## Li3Se4 (C2)
Meep, on r2SCAN+rVV10 with the gap of HSE06 results
polarization extinction ratio (PER) of the wire grid at 193 nm: 32.6 dB
transmission of the wire grid at 193 nm: 30 %

## Nd2WO6 (P2_12_12_1), gap: HSE06, wavelength: 193, period: 100, width: 30, height: 150
Meep, on r2SCAN with the gap of HSE06 results
polarization extinction ratio (PER) of the wire grid at 193 nm: 41.0 dB
transmission of the wire grid at 193 nm: 26 %

## Ba2Zn (I4/mmm)
Meep, on r2SCAN results
polarization extinction ratio (PER) of the wire grid at 193 nm: -3.6 dB
transmission of the wire grid at 193 nm: 9 %

## CsSrInS3 (Cmcm)
Meep, on r2SCAN with the gap of HSE06 results
polarization extinction ratio (PER) of the wire grid at 193 nm: 38.9 dB
transmission of the wire grid at 193 nm: 26 %

## Ga7Ti2V7O32 (P1)
Meep, on r2SCAN with the gap of HSE06 results
polarization extinction ratio (PER) of the wire grid at 193 nm: 51.3 dB
transmission of the wire grid at 193 nm: 28 %

## ZnMnSe2 (I-42d)
Meep, on r2SCAN with the gap of HSE06 results
polarization extinction ratio (PER) of the wire grid at 193 nm: 37.9 dB
transmission of the wire grid at 193 nm: 27 %

## CaDyNi3P3O (P4/nmm)
Meep, on r2SCAN results
polarization extinction ratio (PER) of the wire grid at 193 nm: 37.0 dB
transmission of the wire grid at 193 nm: 28 %

## MnNbO4 (P-1)
Meep, on r2SCAN+U with the gap of HSE06 results
polarization extinction ratio (PER) of the wire grid at 193 nm: 35.5 dB
transmission of the wire grid at 193 nm: 24 %

## CrTi2V2O8 (P1)
Meep, on r2SCAN+U with the gap of HSE06 results
polarization extinction ratio (PER) of the wire grid at 193 nm: 37.3 dB
transmission of the wire grid at 193 nm: 26 %

## Ba6IrO2 (C2/c)
Meep, on r2SCAN+rVV10 results
polarization extinction ratio (PER) of the wire grid at 193 nm: 6.2 dB
transmission of the wire grid at 193 nm: 24 %

## Li2InI3 (Cmcm)
Meep, on r2SCAN with the gap of HSE06 results
polarization extinction ratio (PER) of the wire grid at 193 nm: 12.3 dB
transmission of the wire grid at 193 nm: 29 %

## CaC2 (Pa-3)
Meep, on r2SCAN with the gap of HSE06 results
polarization extinction ratio (PER) of the wire grid at 193 nm: 37.2 dB
transmission of the wire grid at 193 nm: 23 %

## Li2In2TeS3 (C2)
Meep, on r2SCAN+rVV10 with the gap of HSE06 results
polarization extinction ratio (PER) of the wire grid at 193 nm: 31.4 dB
transmission of the wire grid at 193 nm: 26 %

## La4O4TeSe (Cmmm)
Meep, on r2SCAN+rVV10 with the gap of HSE06 results
polarization extinction ratio (PER) of the wire grid at 193 nm: 41.1 dB
transmission of the wire grid at 193 nm: 26 %

## In4GaN5 (I-4)
Meep, on r2SCAN+rVV10 with the gap of HSE06 results
polarization extinction ratio (PER) of the wire grid at 193 nm: 35.9 dB
transmission of the wire grid at 193 nm: 25 %

## r-BN, gap: G0W0, wavelength: 193, period: 100, width: 30, height: 150
Meep, on r2SCAN with the gap of G₀W₀@r2SCAN results
polarization extinction ratio (PER) of the wire grid at 193 nm: 0.2 dB
transmission of the wire grid at 193 nm: 95 %

## InN, gap: HSE06, wavelength: 193, period: 100, width: 30, height: 150
an index that was given by hand results
remark: with an index that was given by hand
polarization extinction ratio (PER) of the wire grid at 193 nm: 56.4 dB
transmission of the wire grid at 193 nm: 28 %
n (film, λ = 193 nm): 2.21
imaginary refractive index k of the film at 193 nm: 1.19

## BaCa2Zn4ON4 (R-3m)
Meep, on r2SCAN with the gap of HSE06 results
polarization extinction ratio (PER) of the wire grid at 193 nm: 38.1 dB
transmission of the wire grid at 193 nm: 26 %

## NbVO4 (C2/m)
Meep, on r2SCAN+U with the gap of HSE06 results
polarization extinction ratio (PER) of the wire grid at 193 nm: 27.9 dB
transmission of the wire grid at 193 nm: 18 %

## Ca2AgI5 (C2/m)
Meep, on r2SCAN with the gap of HSE06 results
polarization extinction ratio (PER) of the wire grid at 193 nm: 35.6 dB
transmission of the wire grid at 193 nm: 29 %

## Sb3O3(BO3) (P2_1)
Meep, on r2SCAN+rVV10 with the gap of HSE06 results
polarization extinction ratio (PER) of the wire grid at 193 nm: 32.6 dB
transmission of the wire grid at 193 nm: 28 %

## Ca2La3Nb3O14 (P1)
Meep, on r2SCAN with the gap of HSE06 results
polarization extinction ratio (PER) of the wire grid at 193 nm: 41.9 dB
transmission of the wire grid at 193 nm: 26 %

## Ba2Cu3O5 (Cmmm)
Meep, on r2SCAN+U with the gap of HSE06 results
polarization extinction ratio (PER) of the wire grid at 193 nm: 12.1 dB
transmission of the wire grid at 193 nm: 44 %

## Na2PdS2 (Cmc2_1)
Meep, on r2SCAN with the gap of HSE06 results
polarization extinction ratio (PER) of the wire grid at 193 nm: 26.3 dB
transmission of the wire grid at 193 nm: 28 %